Relaxed structures from a DFT study of an adlayer of Cp on Al/Cu-terminated θ-CuAl2(101)

They can include metastable forms and reference structures, such as a clean host or a free molecule. Learned potentials proposed many of the starting structures, and made any amorphous part.

A slab (Al48C35Cu24H35), relaxed in rev-vdW-DF2 with the first 30 atoms held:
142
Lattice="12.0884 0 0 -3.0221 11.6434 0 0 0 25" pbc="T T F"
Al 3.979 2.763 6
Al 10.023 2.763 6
Al 0.957 6.644 6
Al 7.001 6.644 6
Al -2.065 10.525 6
Al 3.979 10.525 6
Cu 0 1.254 6.348
Cu 6.044 1.254 6.348
Cu 3.022 5.135 6.348
Cu 9.066 5.135 6.348
Cu 0 9.016 6.348
Cu 6.044 9.016 6.348
Al 0.957 3.626 6.696
Al 7.001 3.626 6.696
Al 3.979 7.507 6.696
Al 10.023 7.507 6.696
Al 0.957 11.388 6.696
Al 7.001 11.388 6.696
Al 2.065 1.235 7.896
Al 8.11 1.235 7.896
Al -0.957 5.116 7.896
Al 5.088 5.116 7.896
Al 2.065 8.997 7.896
Al 8.11 8.997 7.896
Cu 3.022 3.607 8.244
Cu 9.066 3.607 8.244
Cu 0 7.488 8.244
Cu 6.044 7.488 8.244
Cu 3.022 11.369 8.244
Cu 9.066 11.369 8.244
Al 11.121 2.116 8.547
Al 5.013 2.058 8.595
Al 2.057 5.969 8.609
Al 8.053 5.959 8.566
Al -1.05 9.785 8.583
Al 5.082 9.879 8.588
Al 6.978 3.586 9.637
Al 0.921 11.313 9.602
Al 3.987 7.532 9.716
Al 0.983 3.597 9.753
Al 9.969 7.412 9.78
Al 7.011 11.393 9.751
Cu 2.981 9.877 10.145
Cu 2.954 2.053 10.198
Cu 8.987 2.088 10.158
Cu 0.011 5.911 10.172
Cu 5.921 5.948 10.155
Cu 9.01 9.751 10.211
Al 1.031 8.3 10.429
Al 0.99 0.388 10.451
Al 6.991 0.584 10.501
Al 10.031 4.422 10.468
Al 7.03 8.192 10.526
Al 3.86 4.39 10.577
Al 11.135 2.002 11.325
Al 8.057 5.835 11.471
Al 5.089 9.816 11.469
Al 5.05 1.974 11.603
Al -0.948 9.747 11.579
Cu 6.021 4.212 11.832
Al 2.02 5.971 11.76
Cu 3.083 0.298 11.854
Cu 3.048 8.271 11.941
Cu 9.024 0.547 12.037
Cu -0.026 4.234 11.976
Al -0.766 7.064 12.168
Cu 9.095 8.086 12.158
Al 7.65 10.331 12.22
Al 1.539 2.313 12.335
Al 4.692 6.5 12.312
Al 2.043 10.741 12.336
Al 8.024 2.934 12.46
H 10.475 1.72 13.734
H 2.227 0.583 13.936
C 10.03 0.739 13.927
H 8.078 8.574 13.944
H 4.181 11.042 13.922
H 8.35 4.656 13.994
C -0.841 5.425 14.036
H 6.474 5.986 14.014
H 3.053 8.665 13.97
C 0.136 4.41 14.092
H 10.173 5.296 14.073
C -0.18 6.703 14.123
C 2.468 9.589 14.106
H 8.973 11.316 14.078
H 4.149 2.409 14.198
C 1.419 5.055 14.232
C 5.492 6.429 14.221
C 3.16 10.863 14.247
C 7.887 11.205 14.157
C 2.015 1.63 14.269
C 1.223 6.432 14.266
C 9.037 8.161 14.304
H 6.017 8.637 14.316
H -0.05 3.378 14.377
H 2.361 4.539 14.389
C 8.26 3.654 14.456
H 1.994 7.158 14.486
H -0.685 7.579 14.54
H -1.71 9.997 14.491
H 5.997 3.507 14.554
C 5.446 7.808 14.721
C 8.944 0.613 14.829
C 3.234 2.296 14.779
H 8.102 1.292 14.909
C -2.117 9.093 14.941
C 1.28 9.689 14.898
H 4.396 4.619 15.031
H 0.533 8.918 15.025
C 5.413 0.029 15.1
C 6.941 3.418 15.085
C 4.576 5.685 15.091
H 8.088 6.311 15.227
C 8.812 7.117 15.303
C 7.301 10.501 15.267
H 5.665 1.045 15.389
C 1.089 1.659 15.427
H 0.098 1.215 15.461
H 10.289 3.575 15.507
C 1.242 10.951 15.491
C 9.214 3.443 15.56
C 6.102 11.109 15.618
C 4.549 7.868 15.761
H 7.718 9.626 15.757
C 4.009 6.554 15.988
C 3.026 2.705 16.067
H 0.436 11.338 16.116
C -1.804 8.622 16.198
H 4.264 8.763 16.312
C 7.117 3.066 16.395
C 9.555 7.401 16.425
H 5.413 10.762 16.384
C 1.697 2.308 16.467
C 8.528 3.099 16.693
H 3.734 3.241 16.698
H 3.263 6.3 16.741
H -1.111 9.085 16.9
H 6.329 2.804 17.102
H 9.576 6.809 17.34
H 1.254 2.493 17.446
H 8.973 2.869 17.66

A slab (Al48C35Cu24H35), relaxed in rev-vdW-DF2 with the first 30 atoms held:
142
Lattice="12.0884 0 0 -3.0221 11.6434 0 0 0 25" pbc="T T F"
Al 3.979 2.763 6
Al 10.023 2.763 6
Al 0.957 6.644 6
Al 7.001 6.644 6
Al -2.065 10.525 6
Al 3.979 10.525 6
Cu 0 1.254 6.348
Cu 6.044 1.254 6.348
Cu 3.022 5.135 6.348
Cu 9.066 5.135 6.348
Cu 0 9.016 6.348
Cu 6.044 9.016 6.348
Al 0.957 3.626 6.696
Al 7.001 3.626 6.696
Al 3.979 7.507 6.696
Al 10.023 7.507 6.696
Al 0.957 11.388 6.696
Al 7.001 11.388 6.696
Al 2.065 1.235 7.896
Al 8.11 1.235 7.896
Al -0.957 5.116 7.896
Al 5.088 5.116 7.896
Al 2.065 8.997 7.896
Al 8.11 8.997 7.896
Cu 3.022 3.607 8.244
Cu 9.066 3.607 8.244
Cu 0 7.488 8.244
Cu 6.044 7.488 8.244
Cu 3.022 11.369 8.244
Cu 9.066 11.369 8.244
Al 5.013 2.062 8.593
Al 11.112 2.105 8.569
Al 8.054 5.946 8.571
Al 2.045 5.963 8.599
Al -1.046 9.796 8.57
Al 5.077 9.885 8.579
Al 0.918 11.318 9.611
Al 6.96 3.575 9.657
Al 3.977 7.527 9.696
Al 0.979 3.595 9.768
Al 9.986 7.421 9.753
Al 7.019 11.383 9.755
Cu 5.927 5.959 10.147
Cu 2.962 9.876 10.136
Cu 2.937 2.052 10.198
Cu 8.977 2.078 10.159
Cu 0.018 5.914 10.188
Cu 9.009 9.763 10.203
Al 0.99 0.39 10.438
Al 10.069 4.437 10.428
Al 1.03 8.291 10.435
Al 6.977 0.585 10.499
Al 7.025 8.203 10.509
Al 3.834 4.407 10.573
Al 11.106 1.99 11.37
Al 5.06 9.796 11.446
Al 8.075 5.896 11.462
Al 5.026 1.979 11.586
Al -0.938 9.752 11.551
Cu 5.973 4.241 11.829
Al 2.019 5.982 11.767
Cu 3.084 0.297 11.864
Cu 3.057 8.274 11.926
Cu 9.042 0.478 11.999
Cu -0.026 4.229 11.99
Cu 9.129 8.104 12.085
Al 8.214 3.288 12.223
Al -0.775 7.061 12.187
Al 7.599 10.251 12.245
Al 1.499 2.277 12.34
Al 4.697 6.511 12.304
Al 2.068 10.762 12.351
H 10.164 1.42 13.813
H 8.257 8.576 13.841
H 2.234 0.526 13.915
H 7.972 1.903 14.003
H 6.467 5.914 14.015
H 3.166 8.78 13.984
H 4.259 11.186 13.962
C 0.237 4.415 14.096
C -0.762 5.412 14.076
C -0.116 6.701 14.119
C 2.57 9.694 14.129
H 8.83 11.153 14.076
H 4.061 2.429 14.24
C 8.076 2.977 14.243
C 1.513 5.084 14.163
H 10.257 5.242 14.165
C 5.501 6.393 14.213
C 1.295 6.46 14.201
C 9.227 8.175 14.199
C 7.762 10.943 14.238
C 9.873 0.466 14.256
C 1.969 1.556 14.258
H 2.467 4.585 14.284
H 6.102 8.58 14.274
C 3.241 10.981 14.285
H 0.082 3.386 14.412
H 2.058 7.204 14.394
H -1.587 10.053 14.425
H 5.867 3.37 14.497
H -0.598 7.584 14.546
C 5.497 7.779 14.687
C 3.138 2.281 14.798
C 6.867 3.496 14.902
C -1.977 9.134 14.863
C 1.377 9.763 14.921
H 0.645 8.975 15.032
C 5.475 0.121 15.142
H 10.21 3.047 15.052
H 4.364 4.628 15.063
C 4.562 5.694 15.092
H 8.3 6.298 15.054
C 9.168 3.324 15.166
C 8.979 7.136 15.189
C 9.05 0.342 15.382
H 0.042 1.043 15.39
C 1.01 1.537 15.386
C 7.417 10.185 15.431
H 5.704 1.139 15.451
C 1.314 11.018 15.523
H 8.289 1.037 15.723
C 4.601 7.888 15.725
H 7.89 9.278 15.787
C 4.02 6.596 15.973
C 2.872 2.684 16.078
C 7.218 4.113 16.073
C -1.715 8.682 16.138
C 6.369 10.805 16.077
H 0.5 11.386 16.148
C 8.648 4.005 16.233
C 9.659 7.449 16.344
H 4.35 8.803 16.258
C 1.556 2.218 16.441
H 3.538 3.252 16.728
H 3.265 6.38 16.729
H 6.542 4.621 16.759
H -1.074 9.173 16.871
H 5.896 10.457 16.994
H 9.22 4.403 17.07
H 9.656 6.873 17.269
H 1.076 2.381 17.406

A slab (Al48C35Cu24H35), relaxed in rev-vdW-DF2 with the first 30 atoms held:
142
Lattice="12.0884 0 0 -3.0221 11.6434 0 0 0 25" pbc="T T F"
Al 3.979 2.763 6
Al 10.023 2.763 6
Al 0.957 6.644 6
Al 7.001 6.644 6
Al -2.065 10.525 6
Al 3.979 10.525 6
Cu 0 1.254 6.348
Cu 6.044 1.254 6.348
Cu 3.022 5.135 6.348
Cu 9.066 5.135 6.348
Cu 0 9.016 6.348
Cu 6.044 9.016 6.348
Al 0.957 3.626 6.696
Al 7.001 3.626 6.696
Al 3.979 7.507 6.696
Al 10.023 7.507 6.696
Al 0.957 11.388 6.696
Al 7.001 11.388 6.696
Al 2.065 1.235 7.896
Al 8.11 1.235 7.896
Al -0.957 5.116 7.896
Al 5.088 5.116 7.896
Al 2.065 8.997 7.896
Al 8.11 8.997 7.896
Cu 3.022 3.607 8.244
Cu 9.066 3.607 8.244
Cu 0 7.488 8.244
Cu 6.044 7.488 8.244
Cu 3.022 11.369 8.244
Cu 9.066 11.369 8.244
Al 5.027 2.05 8.588
Al 11.102 2.066 8.595
Al 2.028 5.968 8.575
Al 8.085 5.978 8.57
Al -1.063 9.794 8.608
Al 5.092 9.894 8.572
Al 0.946 3.603 9.644
Al 6.976 3.589 9.6
Al 3.974 7.49 9.634
Al 0.905 11.31 9.623
Al 10.002 7.457 9.802
Al 7.069 11.325 9.806
Cu 2.946 2.075 10.143
Cu -0.053 5.996 10.144
Cu 2.913 9.82 10.13
Cu 9.062 2.023 10.17
Cu 5.96 5.958 10.169
Al 7.045 0.511 10.43
Al 7.063 8.178 10.426
Cu 9.073 9.769 10.356
Al 3.961 4.368 10.489
Al 10.099 4.368 10.454
Al 0.949 0.433 10.579
Al 0.785 8.41 10.66
Al 5.022 9.704 11.411
Al 5.091 2.004 11.517
Al 8.103 5.722 11.478
Al 2.051 5.921 11.451
Al 11.147 2.051 11.594
Cu 3.091 0.401 11.834
Cu 6.052 4.254 11.844
Cu 3.043 8.152 11.843
Cu 0.063 4.319 11.863
Cu 9.078 0.394 12.014
Cu 8.991 7.927 12.123
Al -1.054 9.814 12.131
Al 7.971 2.848 12.182
Al 1.821 2.738 12.299
Al 7.502 10.037 12.349
Al 2.178 10.896 12.265
Al 4.673 6.436 12.388
Al -0.986 6.673 12.449
H 7.017 7.163 13.551
H 0.082 4.687 13.784
H 9.574 9.311 13.898
C 8.592 0.834 14.15
H 2.402 1.202 14.081
H 6.189 4.058 14.132
H 1.975 6.545 14.083
C 7.522 7.959 14.098
H 5.857 9.43 14.118
C -1.581 9.845 14.145
C 9.961 1.229 14.216
C 7.8 2.025 14.241
C 2.278 2.293 14.244
H 4.47 2.855 14.242
H 3.837 5.248 14.229
C -0.157 5.721 14.176
H 1.212 9.939 14.182
H 10.804 0.551 14.314
C 10.019 2.637 14.308
C 8.704 3.14 14.329
H 3.521 8.643 14.257
C 6.937 9.31 14.274
C 2.191 10.464 14.25
H 5.167 11.482 14.334
H 0.585 0.263 14.425
H 10.917 3.234 14.397
C 4.778 5.811 14.384
H 6.736 2.027 14.468
H 8.411 4.176 14.489
C 3.509 2.919 14.747
C 5.922 4.941 14.71
C 1.101 6.318 14.692
C 3.266 9.59 14.73
C -1.799 11.122 14.816
H -0.41 8.068 14.896
C -0.738 9.084 15.062
H 4.46 0.746 15.206
C 8.38 7.733 15.179
C 2.163 11.579 15.211
H 0.253 2.22 15.299
C 1.268 2.602 15.277
H 8.982 6.844 15.334
H 10.106 5.121 15.41
C -1.002 5.588 15.385
C 4.706 6.739 15.523
C 7.49 9.803 15.515
H 3.917 7.461 15.694
C 3.834 10.144 15.85
C 3.245 3.544 15.937
C 6.495 5.354 15.882
C 0.978 6.536 16.034
C 8.357 8.857 16.038
H 7.25 10.761 15.971
C -1.088 11.139 15.993
C -0.432 9.868 16.145
C 3.142 11.378 16.146
C 1.854 3.348 16.26
H 7.352 4.903 16.381
C 5.731 6.468 16.39
H 4.666 9.731 16.421
H 3.96 4.105 16.538
C -0.327 6.09 16.462
H 1.999 0.333 16.687
H 1.735 6.98 16.68
H 8.96 8.973 16.936
H 6.389 0.392 16.987
H 0.226 9.593 16.97
H 1.357 3.728 17.151
H 5.927 6.986 17.328
H -0.707 6.147 17.482
